{"compound": "zirconium nitride (ZrN)", "space_group": "Fm3̄m", "system": "Hᵢ diffusion, at the highest-energy saddle point for 3D diffusion, H coordinated by 2 Zr and 2 N", "method": "r2SCAN meta-GGA", "closest H-Zr contact [Å]": 1.70, "closest H-N contact [Å]": 1.87, "separation of the hydrogen atom from the closest ideal H-neighboring zirconium lattice site [Å]": 1.62, "hydrogen hopping distance [Å]": 2.29}